Compound	Symmetry	System	Theory	Remark	Result
In3AlAs4	P-43m	Se on As's site, an ordered alloy	DD-RSH-CAM	-	distance from the Se atom to its nearest neighbour, Al (charge +1) 2.52 Å; displacement of the Se atom from the lattice site (charge +1) 0.00 Å
yttrium aluminum garnet (Y3Al5O12)	-	Se substituting for O	DD-RSH-CAM	this charge state isn't settled	distance from the Se atom to its nearest neighbour, Al (charge -1) 2.20 Å; displacement of the Se atom from the lattice site (charge -1) 0.25 Å